Computed values

compound & symmetry & theory & result \\
\hline
BaV2O4(SeO3)2·H2O & P21/c & r²SCAN shifted to the HSE06 gap & RI at 589 nm (38° from the c axis) 1.98; refractive index at 589 nm for light polarized at 36° to a 2.13; n$_{b}$(589 nm) 2.26 \\
InTiSe$_{2}$ & R$\bar{3}$m & HSE06 & max abs(m) in Ti atomic spheres 0.37 μ_B \\
C12H8FeMoN2O4 & P21/m & HSE06 & computed smallest direct gap 1.64 eV \\
MnAmS3 & Pnma & r2SCAN & mean Mn Bader volume 9.8 Å³; mean Am Bader volume 19.4 Å³; mean S Bader volume 22.1 Å³ \\